Computed values

When the zinc cadmium selenide ZnCdSe2 (P-4m2) is calculated with r²SCAN, the lowest optical phonon at the zone centre (negative if imaginary) is 37.53 cm⁻¹.

We ran PBEsol on carbon dioxide (CO2) (Ibam) and found that its lowest optical phonon at the zone centre (negative if imaginary) is -181.7 cm⁻¹, its mean electronic relative permittivity is 3.301 and its long-wavelength refractive index (mean over directions) is 1.817. Measurements on CO2 (solid, Pa-3) find a refractive index of 1.41 (at 589 nm).

When the Ba-Ir-Cd compound BaIr2Cd (R-3m) is calculated with HSE06, the lowest optical phonon at the zone centre (negative if imaginary) is 37.33 cm⁻¹.

When Ba2Sc2AsP (Imma) is calculated with PET-OMAD-S (machine-learned potential), the lowest optical phonon at the zone centre (negative if imaginary) is 48.63 cm⁻¹.

We ran r²SCAN on CsCuTe (P-6m2) and found that its lowest optical phonon at the zone centre (negative if imaginary) is 61.38 cm⁻¹, its mean lattice thermal conductivity at 300 K is 2.242 W/(m K), its lattice thermal conductivity across the c axis at 300 K is 2.597 W/(m K), its lattice thermal conductivity along the c axis at 300 K is 1.532 W/(m K) and its mean lattice thermal conductivity at 300 K with a single isotope of each element is 2.255 W/(m K).

When H5NCl2 (Imm2) (at 8 GPa) is calculated with PET-OMat-S+D3(BJ) (machine-learned potential), the lowest optical phonon at the zone centre (negative if imaginary) is 129.1 cm⁻¹.

When Cu2HgGeTeSSe2 (P1) is calculated with r²SCAN, the lowest optical phonon at the zone centre (negative if imaginary) is 31.37 cm⁻¹.

When KAu2PSe4 (I222) (at a pressure of 1.5 GPa) is calculated with HISS, the lowest optical phonon at the zone centre (negative if imaginary) is 23.27 cm⁻¹.

We ran PBEsol0 on SrMgPO4F (C2/c) and found that its lowest optical phonon at the zone centre (negative if imaginary) is 51.24 cm⁻¹.

When Mo2SSe2Te (Pm) ((001) biaxial strain, ε = -1%) is calculated with r2SCAN+D3(BJ), the lowest optical phonon at the zone centre (negative if imaginary) is 108.3 cm⁻¹.

When the Cu-Au-Sn compound Cu3Au2Sn (C2/m) ((010) biaxial strain, ε = -2%) is calculated with r²SCAN, the lowest optical phonon at the zone centre (negative if imaginary) is 65.83 cm⁻¹.

When NaLiSO4 (I-4) is calculated with MACE-MPA-0 (machine-learned potential), the lowest optical phonon at the zone centre (negative if imaginary) is 106.7 cm⁻¹.

We ran PBEsol on the Hf-Au compound Hf5Au (P4/mmm) and found that its lowest optical phonon at the zone centre (negative if imaginary) is 55.32 cm⁻¹.

When BaSrAsI (R3m) ((11-20) biaxial strain, ε = -0.8%) is calculated with HSE06, the lowest optical phonon at the zone centre (negative if imaginary) is 52.73 cm⁻¹.

When Ra2CdSeO6 (Fm-3m) (in the Ra2ZnSeO6 lattice) is calculated with PET-MAD-S 1.6 (machine-learned potential), the lowest optical phonon at the zone centre (negative if imaginary) is 109.2 cm⁻¹.

When SrPd2Al (P63/mmc) is calculated with SevenNet-l3i5 (machine-learned potential), the lowest optical phonon at the zone centre (negative if imaginary) is 41.68 cm⁻¹.

We ran HSE06 on rock-salt indium nitride ((110) biaxial strain, ε = -1.6%) and found that its lowest optical phonon at the zone centre (negative if imaginary) is 283.3 cm⁻¹.

When Al4N3P (P-43m) is calculated with r²SCAN, the lowest optical phonon at the zone centre (negative if imaginary) is 255.2 cm⁻¹, the mean lattice thermal conductivity at 300 K is 71.00 W/(m K) and the mean lattice thermal conductivity at 300 K with a single isotope of each element is 71.02 W/(m K).

We ran r²SCAN on RuPSe (P21/c) ((001) biaxial strain, ε = +0.75%) and found that its lowest optical phonon at the zone centre (negative if imaginary) is 136.7 cm⁻¹.

When the Ta-Ni compound Ta3Ni (Pm-3n) is calculated with EAM (force field), the lowest optical phonon at the zone centre (negative if imaginary) is 39.00 cm⁻¹.

When wurtzite ZnTe (P63mc) (+2% biaxial strain in the (11-20) plane) is calculated with bond-order (force field), the lowest optical phonon at the zone centre (negative if imaginary) is 53.72 cm⁻¹.

We ran r²SCAN on GaAl4N5 (I4/m) (at 16 GPa) and found that its lowest optical phonon at the zone centre (negative if imaginary) is 277.4 cm⁻¹ and its lattice thermal conductivity across the c axis at 300 K is 49.98 W/(m K).

When Ca2Mg3Pd2 (C2/m) (+2% biaxial strain in the (001) plane) is calculated with PBEsol, the lowest optical phonon at the zone centre (negative if imaginary) is 75.74 cm⁻¹.

When Si3Ge2Sn (I-4m2) (-1.2% uniaxial strain along [001]) is calculated with PBEsol, the lowest optical phonon at the zone centre (negative if imaginary) is 60.76 cm⁻¹, the mean lattice thermal conductivity at 300 K is 22.68 W/(m K), the lattice thermal conductivity across the c axis at 300 K is 26.59 W/(m K) and the mean lattice thermal conductivity at 300 K with a single isotope of each element is 24.81 W/(m K).